## In₃Ga₂PAs₄ [Cm], (010) surface, 6.2 Å thin film
DFT-LDA results
remark: doubtful: it includes the strain energy of another functional's geometry
surface energy: 0.76 J/m2

## Y₃MoO₆ [R3̄], W(Mo) (site 2 of 2), 1 in every 4 substituted
HSE results
remark: doubtful: the cells may be in different spin or electronic states, so their differences needn't come from the stated change
net spin moment of the cell: 6 μB

## Cs₂AgVS₄ [Fddd], (010) surface, 10.5 Å thin film
HISS results
ionization energy: 5.30 eV

## Ba₂CaS₃ [P3̄m1], Na(Ba), 1 in every 8 substituted
GGA-PBEsol results
remark: doubtful: the moment doesn't fit the electron count, so bands are partly filled on this k-mesh
net spin moment of the cell: 0.664 μB
largest spin moment on one atom: 0.058 μB